First-principles data

We ran PET-OMat-S (machine-learned potential) on Nb substituting for Sn in TiSnS4 in P2/m (1 in 4) (remark: doubtful: it includes the strain energy of another functional's geometry) and found that its substitution energy E_sub is -1.96 eV. When an Al dopant on a Ga site (Al_Ga) (site 1 of 2) in In₂GaN₃ in P3m1 (1 of 6 replaced) is calculated with rSCAN (remark: doubtful: it includes the strain energy of another functional's geometry), the substitution energy E_sub is -1.81 eV.